Computed values

PET-OMat-S (machine-learned potential) run on PtTa2 (space group P4/nmm, tetragonal) finished: atomic volume = 17.4 Å³/atom
HSE12s run on PbFe2Ca3O9 (space group P-3m1, trigonal) (remark: doubtful: it relaxed to a cell whose proportions differ from the given one's by over 8%) finished: atomic volume = 12.0 Å³/atom